Compound, Symmetry, Functional, Result
tetragonal MnGeTe2, #123, r²SCAN+rVV10, density 6.31 g/cm³; energy above competing phases 42 meV/atom; cohesive energy 3.40 eV/atom; states at Fermi level 0.00 per eV per atom
TaRu2Zn, Fm-3m, r2SCAN, density 12.86 g/cm³; cohesive energy 5.88 eV/atom; states at Fermi level 0.84 per eV per atom
orthorhombic ScNi, #63, r2SCAN, density 5.45 g/cm³; energy above competing phases 22 meV/atom; cohesive energy 4.78 eV/atom; states at Fermi level 0.70 per eV per atom
hexagonal Ni3In2Ga, #191, r²SCAN+rVV10, density 8.28 g/cm³; energy above competing phases 57 meV/atom; cohesive energy 4.08 eV/atom; states at Fermi level 0.36 per eV per atom
NbZnGa2, P4/mmm, r2SCAN, density 8.06 g/cm³; energy above competing phases 95 meV/atom; cohesive energy 3.63 eV/atom; states at Fermi level 0.41 per eV per atom
cubic TiIrP, #216, vdW-DF3-opt2, density 9.37 g/cm³; energy above competing phases 138 meV/atom
triclinic Pb(HCO2)(OH), #2, r2SCAN, density 5.08 g/cm³; energy above competing phases 107 meV/atom; cohesive energy 4.44 eV/atom
rhombohedral KBi2ScO6, #146, r2SCAN, density 6.96 g/cm³; energy above competing phases 20 meV/atom; cohesive energy 4.56 eV/atom
AgAu, P-6m2, r2SCAN, density 14.55 g/cm³; energy above competing phases 28 meV/atom; cohesive energy 3.20 eV/atom; states at Fermi level 0.28 per eV per atom
tetragonal ThSbAs, #139, r²SCAN+rVV10, density 8.95 g/cm³; cohesive energy 5.21 eV/atom; states at Fermi level 0.261 per eV per atom
orthorhombic Sr2Rh5B4, #69, r2SCAN, density 7.76 g/cm³; energy above competing phases 1 meV/atom; cohesive energy 5.69 eV/atom; states at Fermi level 0.41 per eV per atom
tetragonal CoSn2, #140, r2SCAN, density 9.04 g/cm³; energy above competing phases 112 meV/atom; cohesive energy 3.64 eV/atom; states at Fermi level 0.29 per eV per atom